DFT results

| formula | space group | method | width of the photon-energy range with indefinite permittivity [eV] | CIELAB chroma C*ab | L* value | CIE a* | b* (yellowness/blueness) | plasma energy (minimum over polarisation directions) [eV] |
|---|---|---|---|---|---|---|---|---|
| RhAlSi | Pnma | r2SCAN meta-GGA | 0.00 | 3 | 71 | -1 | -3 | 2.75 |